Calculated properties

[PBEsol] AuLiNa₆S₄ in No. 12 (remark: doubtful): average Au-site bond length (2 nearest neighbors) = 2.315 Å